{"formula": "Ir", "sg": "No. 225", "xc": "PBEsol on rescaled r2SCAN geometries", "remark": "not checked against measurements", "area-normalized bulk ballistic conductance G_bal/A along [10-1] at 300 K [×10¹⁵ S/m²]": 2.04}
{"formula": "W", "sg": "Im-3m", "xc": "PBEsol + non-self-consistent spin-orbit coupling on rescaled r2SCAN geometries", "remark": "not checked against measurements", "area-normalized bulk ballistic conductance G_bal/A along [1-21] at 300 K [×10¹⁵ S/m²]": 0.858}
{"formula": "NiSi2", "sg": "No. 225", "xc": "r2SCAN meta-GGA", "remark": "not checked against measurements", "area-normalized bulk ballistic conductance G_bal/A along [110] at 300 K [×10¹⁵ S/m²]": 0.551}
{"formula": "Co", "sg": "Fm-3m", "xc": "DFT (PBEsol)", "remark": "not checked against measurements", "area-normalized bulk ballistic conductance G_bal/A along [10-1] at 300 K [×10¹⁵ S/m²]": 1.66}
{"formula": "Ru", "sg": "No. 194", "xc": "r2SCAN meta-GGA", "remark": "not checked against measurements", "area-normalized bulk ballistic conductance G_bal/A along [1-100] at 300 K [×10¹⁵ S/m²]": 1.41}
{"formula": "Ag", "sg": "No. 225", "xc": "PBEsol on rescaled r2SCAN geometries", "remark": "not checked against measurements", "area-normalized bulk ballistic conductance G_bal/A along [011] at 300 K [×10¹⁵ S/m²]": 0.925}
{"formula": "Nb", "sg": "No. 229", "xc": "PBEsol on rescaled r2SCAN geometries", "remark": "not checked against measurements", "area-normalized bulk ballistic conductance G_bal/A along [1-1-1] at 300 K [×10¹⁵ S/m²]": 1.92}
{"formula": "Pd2Si", "sg": "No. 189", "xc": "PBEsol on rescaled r2SCAN geometries", "remark": "not checked against measurements", "area-normalized bulk ballistic conductance G_bal/A along [1-100] at 300 K [×10¹⁵ S/m²]": 0.345}
{"formula": "Cu3Al", "sg": "No. 59", "case": "cell chosen so that a < b", "xc": "r2SCAN meta-GGA", "remark": "not checked against measurements", "area-normalized bulk ballistic conductance G_bal/A along [001] at 300 K [×10¹⁵ S/m²]": 0.944}
{"formula": "NiAl", "sg": "No. 221", "xc": "RPBE on rescaled r2SCAN geometries", "remark": "not checked against measurements", "area-normalized bulk ballistic conductance G_bal/A along [011] at 300 K [×10¹⁵ S/m²]": 0.997}
{"formula": "MoSi2", "sg": "No. 139", "xc": "PBEsol + non-self-consistent spin-orbit coupling on rescaled r2SCAN geometries", "remark": "not checked against measurements", "area-normalized bulk ballistic conductance G_bal/A along [1-10] at 300 K [×10¹⁵ S/m²]": 0.121}
{"formula": "Os", "sg": "No. 194", "xc": "r2SCAN meta-GGA", "remark": "not checked against measurements", "area-normalized bulk ballistic conductance G_bal/A along [1-100] at 300 K [×10¹⁵ S/m²]": 1.12}
{"formula": "ZrN", "sg": "Fm-3m", "xc": "r2SCAN meta-GGA", "remark": "not checked against measurements", "area-normalized bulk ballistic conductance G_bal/A along [011] at 300 K [×10¹⁵ S/m²]": 1.13}
{"formula": "TaP", "sg": "No. 109", "xc": "PBEsol + non-self-consistent spin-orbit coupling on rescaled r2SCAN geometries", "remark": "not checked against measurements", "area-normalized bulk ballistic conductance G_bal/A along [1-10] at 300 K [×10¹⁵ S/m²]": 0.0382}
{"formula": "Mo", "sg": "No. 229", "xc": "RPBE on rescaled r2SCAN geometries", "remark": "not checked against measurements", "area-normalized bulk ballistic conductance G_bal/A along [1-1-1] at 300 K [×10¹⁵ S/m²]": 1.22}
{"formula": "Mo2N", "sg": "I41/amd", "xc": "RPBE on rescaled r2SCAN geometries", "remark": "not checked against measurements", "area-normalized bulk ballistic conductance G_bal/A along [010] at 300 K [×10¹⁵ S/m²]": 0.923}
{"formula": "Al", "sg": "No. 225", "xc": "r2SCAN meta-GGA", "remark": "not checked against measurements", "area-normalized bulk ballistic conductance G_bal/A along [1-10] at 300 K [×10¹⁵ S/m²]": 1.37}
{"formula": "Mo3Al", "sg": "No. 223", "xc": "r2SCAN meta-GGA", "remark": "not checked against measurements", "area-normalized bulk ballistic conductance G_bal/A along [100] at 300 K [×10¹⁵ S/m²]": 0.575}
{"formula": "TiAl", "sg": "P4/mmm", "case": "indices of the four-atom cell", "xc": "r2SCAN meta-GGA", "remark": "not checked against measurements", "area-normalized bulk ballistic conductance G_bal/A along [11-2] at 300 K [×10¹⁵ S/m²]": 0.796}
{"formula": "Ta", "sg": "No. 229", "xc": "PBEsol + non-self-consistent spin-orbit coupling on rescaled r2SCAN geometries", "remark": "not checked against measurements", "area-normalized bulk ballistic conductance G_bal/A along [110] at 300 K [×10¹⁵ S/m²]": 1.80}
{"formula": "WC", "sg": "No. 187", "xc": "PBEsol + non-self-consistent spin-orbit coupling on rescaled r2SCAN geometries", "remark": "not checked against measurements", "area-normalized bulk ballistic conductance G_bal/A along [1-100] at 300 K [×10¹⁵ S/m²]": 0.298}
{"formula": "RhAl", "sg": "No. 221", "xc": "RPBE on rescaled r2SCAN geometries", "remark": "not checked against measurements", "area-normalized bulk ballistic conductance G_bal/A along [100] at 300 K [×10¹⁵ S/m²]": 0.479}
{"formula": "NbSi2", "sg": "No. 180", "xc": "RPBE on rescaled r2SCAN geometries", "remark": "not checked against measurements", "area-normalized bulk ballistic conductance G_bal/A along [1-210] at 300 K [×10¹⁵ S/m²]": 0.354}
{"formula": "TaAs", "sg": "No. 109", "xc": "RPBE on rescaled r2SCAN geometries", "remark": "not checked against measurements", "area-normalized bulk ballistic conductance G_bal/A along [11-1] at 300 K [×10¹⁵ S/m²]": 0.0249}
{"formula": "CoSi2", "sg": "No. 225", "xc": "PBEsol on rescaled r2SCAN geometries", "remark": "not checked against measurements", "area-normalized bulk ballistic conductance G_bal/A along [011] at 300 K [×10¹⁵ S/m²]": 0.804}
{"formula": "Pt", "sg": "No. 225", "xc": "DFT (PBEsol)", "remark": "not checked against measurements", "area-normalized bulk ballistic conductance G_bal/A along [011] at 300 K [×10¹⁵ S/m²]": 2.14}
{"formula": "CoAl", "sg": "No. 221", "xc": "RPBE on rescaled PBEsol geometries", "remark": "not checked against measurements", "area-normalized bulk ballistic conductance G_bal/A along [110] at 300 K [×10¹⁵ S/m²]": 0.419}
{"formula": "IrAl", "sg": "No. 221", "xc": "PBEsol on rescaled r2SCAN geometries", "remark": "not checked against measurements", "area-normalized bulk ballistic conductance G_bal/A along [010] at 300 K [×10¹⁵ S/m²]": 0.343}
{"formula": "CuAl2", "sg": "No. 140", "xc": "PBEsol on rescaled r2SCAN geometries", "remark": "not checked against measurements", "area-normalized bulk ballistic conductance G_bal/A along [110] at 300 K [×10¹⁵ S/m²]": 0.897}
{"formula": "Rh", "sg": "No. 225", "xc": "r2SCAN meta-GGA", "remark": "not checked against measurements", "area-normalized bulk ballistic conductance G_bal/A along [1-10] at 300 K [×10¹⁵ S/m²]": 2.31}
{"formula": "RuAl", "sg": "Pm-3m", "xc": "RPBE on rescaled r2SCAN geometries", "remark": "not checked against measurements", "area-normalized bulk ballistic conductance G_bal/A along [100] at 300 K [×10¹⁵ S/m²]": 1.24}
{"formula": "CoSi", "sg": "No. 198", "xc": "PBEsol on rescaled r2SCAN geometries", "remark": "not checked against measurements", "area-normalized bulk ballistic conductance G_bal/A along [1-10] at 300 K [×10¹⁵ S/m²]": 0.0761}